Calculated properties

formula & system & functional & remark & result \\
\hline
(0001)-oriented Ru with a (2×2) superstructure of hcp-bound O (one O per four surface Ru atoms) & reaction [C4H9S]* + Ru(EtCp)2 → EtCp* + [C4H9S]Ru(EtCp) (Ru(EtCp)2 = bis(ethylcyclopentadienyl)ruthenium) at a full inhibitor layer of butanethiol (bound by BuSH → C4H9S* + ½ H2; 5.7 per nm²), less one molecule per cell,, 1.76 nm² cell, gas at 10 Pa & transition-state theory on optB88-vdW//r²SCAN+rVV10 & not checked against measurements; an inhibitor lifts off the surface, over an unknown barrier; from a constrained structure, not a true saddle; the reference layer relaxed to a lower form; with estimated vibrations & log10 k_fwd (k_fwd in s⁻¹, adsorbed reactant) at 250 °C -33.2 \\
amorphous SiO2 with 4.1×10¹⁴ OH/cm² & reaction AlHMe2 → AlC2H6* + H* (AlHMe2 = hydridodimethylaluminium), 1.45 nm² cell & ωB97M-V//r²SCAN+rVV10 & not checked against measurements; one patch of a glass that a learned potential made; the slab has a lower form & E(adsorbed products) − E(separated reactants) -2.20 eV \\
bare molybdenum(110) & reaction MoO2Br2 → MoO2Br* + Br* at a full inhibitor layer of butanethiol (bound by BuSH → C4H9S* + ½ H2; 5.9 per nm²), 1.54 nm² cell, gas at 10 Pa & transition-state theory on optB88-vdW//r²SCAN+rVV10 & not checked against measurements; from a constrained structure, not a true saddle; other bonds change too; the inhibitors move aside, over an unknown barrier; the top may be a constrained point on the way into the layer; with estimated vibrations & log10(k_rev/s⁻¹) at 400 °C -11.7 \\
hydroxylated monoclinic HfO2(-111) slab with a terminal OH density of 2.3 nm⁻² and a bridging OH density of 2.3 nm⁻² & reaction O-[C3H9Si]* + MoO2Cl2 → O-MoO2Cl* + [C3H9Si]Cl at a full inhibitor layer of (dimethylamino)trimethylsilane (bound by SiMe3(NMe2) + H* → SiC3H9* + C2H7N; 3.1 per nm²), 1.31 nm² cell & ωB97M-V//r²SCAN+rVV10 & not checked against measurements; an unconfirmed saddle & transition-state energy relative to the separated reactants 0.44 eV; activation barrier from the adsorbed state 0.86 eV \\
bare (100) face of TiN & dicarbonyl(methylcyclopentadienyl)(nitrosyl)molybdenum adsorbed on a full inhibitor layer of aniline (bound by aniline → C6H6N* + ½ H2; 4.5 per nm²), 1.78 nm² cell & optB88-vdW//r²SCAN+rVV10 & not checked against measurements; its electronic state is in doubt & energy of molecular adsorption, with negative values meaning bound -0.62 eV \\
bare cubic TaN(100), distorted & reaction [C2H3O2]* + Ta(NMe2)5 → NMe2* + [C2H3O2]Ta(NMe2)4* (Ta(NMe2)5 = pentakis(dimethylamido)tantalum) at a full inhibitor layer of acetic acid (bound by AcOH → C2H3O2* + ½ H2; 5.2 per nm²), less one molecule per cell,, 1.54 nm² cell & r²SCAN+rVV10 & not checked against measurements; other bonds change too; the ideal slab's distortion is peculiar to this cell & E(adsorbed products) − E(separated reactants) -0.13 eV \\
bare cobalt(0001) & reaction MoCl5 → MoCl4* + Cl* at a full inhibitor layer of butylphosphonic acid (bound by BuPO3H2 → PC4H10O3* + ½ H2; 5.4 per nm²), 1.47 nm² cell & r²SCAN+rVV10 & not checked against measurements; a surface atom is drawn up, over an unknown barrier; from a constrained structure, not a true saddle; the adsorbed precursor is ionized, so this holds only at about one per cell; the true top may be higher & activation barrier from the adsorbed state 3.08 eV \\
bare tungsten(110) & reaction [C4H9S]* + MoO2Br2 → Br* + [C4H9S]MoO2Br at a full inhibitor layer of butanethiol (bound by BuSH → C4H9S* + ½ H2; 6.1 per nm²), 1.48 nm² cell & rev-vdW-DF2//r²SCAN+rVV10 & not checked against measurements; from a constrained structure, not a true saddle; the top may be a constrained point on the way into the layer & transition-state energy relative to the separated reactants 2.59 eV \\
wurtzite CoO(0001) with 5.7 bridging OH per nm² (a model of native cobalt oxide) & MoO2Cl2 adsorbed on a full inhibitor layer of butylphosphonic acid (bound by BuPO3H2 → PC4H10O3* + H*; 2.8 per nm²), 1.40 nm² cell & transition-state theory on HSE06-D3(BJ)//r²SCAN+rVV10 & not checked against measurements; with estimated vibrations & Arrhenius activation energy Ea,des for desorption of the intact molecule, T = 400 °C 1.29 eV; base-10 logarithm of the rate constant for desorption of the intact molecule in s⁻¹ at 250 °C 6.5; base-10 logarithm of the rate constant for desorption of the intact molecule in s⁻¹ at 400 °C 9.3; base-10 logarithm of the rate constant for desorption of the intact molecule in s⁻¹ at 550 °C 11.1 \\
bare copper(111) & reaction C5H9O2* → C5H9O* + O* at a full inhibitor layer of pivalic acid (bound by tBuCOOH → C5H9O2* + ½ H2; 3.4 per nm²), 1.48 nm² cell & transition-state theory on r²SCAN+rVV10 & this method missed its lab check on layers' densities and losses; with estimated vibrations & Arrhenius parameter Ea for the forward rate constant at 250 °C 1.71 eV; base-10 logarithm of the forward frequency factor in s⁻¹ at 250 °C 13.1; log10 of the forward rate coefficient in s⁻¹ at 250 °C -3.4; log10 of the gross forward rate per site in s⁻¹ at 250 °C, not corrected for the reverse reaction -3.4 \\
(2×1)-reconstructed Si0.5Ge0.5(100) with each dimer atom capped by one H & reaction Ge-H* + HfCp(NMe2)3 → Ge-Hf(C5H5)(NMe2)2* + HNMe2 (HfCp(NMe2)3 = (cyclopentadienyl)tris(dimethylamido)hafnium), 1.22 nm² cell & HSE06-D3(BJ)//r²SCAN+rVV10 & r2SCAN+rVV10 missed its lab check on barriers; one random arrangement of the alloy & activation barrier from the adsorbed state 0.30 eV; transition-state energy relative to the separated reactants -0.53 eV \\
bare (001) face of TiSi2 in the C54 structure (Strukturbericht notation) & reaction MoCl5 → MoCl4* + Cl* at a full inhibitor layer of bis(dimethylamino)dimethylsilane (bound by SiMe2(NMe2)2 → SiC4H12N* + C2H6N*; 1.3 per nm²), 1.57 nm² cell & rev-vdW-DF2//r²SCAN+rVV10 & not checked against measurements; from a constrained structure, not a true saddle; the inhibitors move aside, over an unknown barrier; the slab has a lower form & transition-state energy relative to the separated reactants -5.23 eV; activation barrier from the adsorbed state 0.22 eV; ΔETS = ETS(with inhibitor) − ETS(without inhibitor), best site on each surface 1.57 eV \\